Computed values

When an open step edge running parallel to [11-2] on Ti-terminated (111) terraces of N1 Ti1 (Fm-3m) (not reconstructed, height of one monolayer) is calculated with PBEsol (remark: not checked against measurements; the unreconstructed terrace may be unstable against steps; fitted to a few narrow terraces), the step-step repulsion coefficient A (in an energy per length of A/w² for terraces of width w) is 673 meV Å.